calcium peroxide (CaO₂) [Immm, orthorhombic] | DFT-PBEsol | Hill-averaged shear modulus GH 41.92 GPa | Hill-averaged Young's modulus 110.3 GPa | Poisson's ratio (Voigt–Reuss–Hill average) 0.315 | longitudinal wave speed cL in a polycrystal 6.974 km s⁻¹ | aggregate shear-wave velocity VS 3.623 km s⁻¹ | elastic Debye temperature θD 520.3 K
TiCu8 [I4/mmm] | EAM (force field) | Hill-averaged shear modulus GH 27.84 GPa | Hill-averaged Young's modulus 75.27 GPa | stiffness matrix element C11 150.0 GPa | stiffness matrix element C12 33.15 GPa | stiffness matrix element C13 76.42 GPa | stiffness matrix element C33 93.04 GPa
In₃CuLa [I4mm, tetragonal] | PET-OMAD-S (machine-learned potential) | Hill-averaged shear modulus GH 28.33 GPa | Hill-averaged Young's modulus 74.25 GPa | stiffness matrix element C11 96.08 GPa | stiffness matrix element C12 46.28 GPa | stiffness matrix element C13 51.42 GPa | stiffness matrix element C33 97.45 GPa
W₄Nb₃Ta [Pmmm, orthorhombic] | MACE-MPA-0 (machine-learned potential) | Hill-averaged shear modulus GH 87.94 GPa | Hill-averaged Young's modulus 238.6 GPa | Poisson's ratio (Voigt–Reuss–Hill average) 0.357
Cu₃NiCo [I4mm, tetragonal] | PET-OMat-S (machine-learned potential) | Hill-averaged shear modulus GH 65.37 GPa | Hill-averaged Young's modulus 172.8 GPa | stiffness matrix element C11 277.0 GPa | stiffness matrix element C12 74.50 GPa | stiffness matrix element C13 135.6 GPa | stiffness matrix element C33 207.0 GPa
ZrGe₃O₈ [P2, monoclinic] | DFT-PBEsol | Hill-averaged shear modulus GH 76.48 GPa | Hill-averaged Young's modulus 205.3 GPa | mixing energy relative to GeO₂ and ZrO₂ in the Pbcn structure 37.23 meV atom⁻¹ | Poisson's ratio (Voigt–Reuss–Hill average) 0.342 | longitudinal wave speed cL in a polycrystal 7.240 km s⁻¹ | aggregate shear-wave velocity VS 3.548 km s⁻¹
MgAg2Cu [Fm-3m] | MACE-MPA-0 (machine-learned potential) | Hill-averaged shear modulus GH 18.30 GPa | Hill-averaged Young's modulus 50.80 GPa | stiffness matrix element C11 78.27 GPa | stiffness matrix element C12 74.71 GPa | stiffness matrix element C44 52.73 GPa | Poisson's ratio (Voigt–Reuss–Hill average) 0.388
Sr₅O₄ [I4/m, tetragonal] | SevenNet-0 (machine-learned potential) | Hill-averaged shear modulus GH 31.69 GPa | Hill-averaged Young's modulus 79.86 GPa | stiffness matrix element C11 93.09 GPa | stiffness matrix element C12 34.39 GPa | stiffness matrix element C13 34.43 GPa | stiffness matrix element C33 107.7 GPa
Ca6Ir6AlGa2 [Immm] | PET-OMat-S (machine-learned potential) | Hill-averaged shear modulus GH 38.37 GPa | Hill-averaged Young's modulus 100.8 GPa | maximum phonon frequency at Γ (simulation cell) 359.6 1/cm | mixing energy relative to Ca₂Ir₂Ga and Ca₂Ir₂Al in the Immm structure -0.299 meV atom⁻¹ | Poisson's ratio (Voigt–Reuss–Hill average) 0.313 | longitudinal wave speed cL in a polycrystal 4.123 km s⁻¹
CoFe₄Mn₃ [Pmm2, orthorhombic] | MACE-MPA-0 (machine-learned potential) | Hill-averaged shear modulus GH 80.79 GPa | Hill-averaged Young's modulus 205.2 GPa | maximum phonon frequency at Γ (simulation cell) 221.2 1/cm | mixing energy relative to Mn₃Fe₅ and Mn₃Co₅ in the Pmm2 structure 19.46 meV atom⁻¹ | Poisson's ratio (Voigt–Reuss–Hill average) 0.270 | longitudinal wave speed cL in a polycrystal 5.433 km s⁻¹
Zr₆NO₂ [Pnnm, orthorhombic] | MACE-MPA-0 (machine-learned potential) | Hill-averaged shear modulus GH 78.85 GPa | Hill-averaged Young's modulus 205.4 GPa | Poisson's ratio (Voigt–Reuss–Hill average) 0.302 | longitudinal wave speed cL in a polycrystal 6.407 km s⁻¹ | aggregate shear-wave velocity VS 3.409 km s⁻¹ | elastic Debye temperature θD 448.8 K
CdHg3Se3Te [R3m] | DFT-PBEsol | Hill-averaged shear modulus GH 13.87 GPa | Hill-averaged Young's modulus 37.98 GPa | stiffness matrix element C11 70.93 GPa | stiffness matrix element C12 38.50 GPa | stiffness matrix element C13 34.84 GPa | stiffness matrix element C33 76.74 GPa